r2SCAN+D3(BJ)+SOC predicts that Sr4Ca6PdIr3 (space group P1) (remark: doubtful: it includes the strain energy of another functional's geometry) has a ΔE_mix vs. C2/m Sr2Ca3Ir2 and C2/m Sr2Ca3Pd2 of -8.307 meV/atom.